Computed values

crystal & space group & case & functional & mean outward NN displacement Δr around the defect [Å] & greatest distance moved by any host atom [Å] \\
\hline
CdHg3Zn2Te6 & P3m1 & neutral Hg vacancy (site 1 of 3), 36-atom cell & GGA-PBEsol & -0.336 & 0.357 \\
LiCo$_2$ & P6$_3$/mmc & neutral lithium-on-cobalt antisite defect (site 1 of 2), 36-atom supercell & GGA-PBEsol & 0.051 & 0.068 \\
Pb$_3$ZrTi$_2$O$_9$ & Pmm2 & neutral vacancy on the lead sublattice (site 2 of 2), 30-atom supercell & GGA-PBE & 0.168 & 0.599 \\
cubic CdTe & F$\bar{4}$3m & neutral vacancy on the cadmium sublattice, 32-atom supercell & DFT-LDA & -0.320 & 0.320 \\
TiNiGe & Pnma & neutral vacancy on the germanium sublattice, 24-atom supercell & GGA-PBEsol & -0.126 & 0.197 \\
BaSb$_2$O$_6$ & P$\bar{3}$1m & neutral vacancy on the oxygen sublattice, 27-atom supercell & GGA-PBEsol & -0.055 & 0.205 \\
In2PAs & P-4m2 & neutral P-on-As antisite, 32-atom cell & GGA-PBEsol & -0.064 & 0.064 \\
YInAlN$_3$ & P3m1 & neutral vacancy on the nitrogen sublattice (next to 3 Al and 3 Y), 24-atom supercell & GGA-PBE & 0.063 & 0.118 \\
Mg$_3$ZnF$_8$ & Immm & neutral vacancy on the fluorine sublattice (site 2 of 3), 36-atom supercell & GGA-PBEsol & -0.065 & 0.451 \\
ScGa$_3$O$_6$ & R3 & neutral gallium-on-scandium antisite defect, 40-atom supercell & GGA-PBE & -0.067 & 0.093 \\
WMoSi$_4$ & Cmmm & neutral silicon-on-molybdenum antisite defect, 48-atom supercell & DFT-LDA & 0.033 & 0.046 \\
Al$_4$Zr$_2$C$_5$ & R$\bar{3}$m & neutral aluminum-on-zirconium antisite defect, 44-atom supercell & GGA-PBEsol & -0.023 & 0.066 \\